Calculated properties

PBEsol run on monoclinic Cu₂CoCrO₄ (C2/m), vanadium substitutional on chromium, 1 in every 4 substituted finished: ΔE_sub = -0.57 eV
SOGGA run on monoclinic Nb₂O₂F₃ (C2/c), sulfur substitutional on oxygen, 1 in every 8 substituted (remark: doubtful: it includes the strain energy of another functional's geometry) finished: ΔE_sub = 3.51 eV
r²SCAN+rVV10 run on rhombohedral Sn₃Te₄ (R3̄m), bismuth substitutional on tin (site 2 of 2), 1 in every 12 substituted finished: ΔE_sub = 0.07 eV
HSE06 run on tetragonal VCuAl (P4/nmm), zirconium substitutional on vanadium, 1 in every 8 substituted finished: ΔE_sub = 1.29 eV
PBEsol run on tetragonal Mg₂TiPd₉ (P4/mmm), scandium substitutional on titanium, 1 in every 4 substituted finished: ΔE_sub = -0.49 eV
r²SCAN-L run on orthorhombic ordered Mg₀.₂Cd₀.₄Hg₀.₄Te (F222), bismuth substitutional on tellurium (next to 4 Hg), 1 in every 15 substituted (remark: doubtful: it includes the strain energy of another functional's geometry) finished: ΔE_sub = 1.35 eV
LDA run on orthorhombic Ba₄Mg₃ (Cmmm), aluminum substitutional on magnesium, 1 in every 12 substituted (remark: doubtful: it includes the strain energy of another functional's geometry) finished: ΔE_sub = -0.06 eV
PET-MAD-S 1.6 (machine-learned potential) run on rhombohedral Ca₃NTe (R3̄m), bromine substitutional on tellurium, 1 in every 7 substituted finished: ΔE_sub = 1.07 eV
PBEsol run on monoclinic Bi₃InSe₆ (Cm), hafnium substitutional on bismuth (site 1 of 3), 1 in every 9 substituted (remark: doubtful: it includes the strain energy of another functional's geometry) finished: ΔE_sub = -1.93 eV
HSE06+D3(BJ) run on monoclinic PdNb₂S₆ (C2/m), bismuth substitutional on sulfur (site 2 of 3), 1 in every 18 substituted finished: ΔE_sub = 2.17 eV
PBEsol run on orthorhombic BaYAgTe₃ (Cmcm), bismuth substitutional on tellurium (3-fold site), 1 in every 18 substituted (remark: doubtful) finished: ΔE_sub = 1.95 eV
r2SCAN run on tetragonal ZnNi₂Se₄ (I4₁/amd), aluminum substitutional on zinc, 1 in every 4 substituted finished: ΔE_sub = -0.46 eV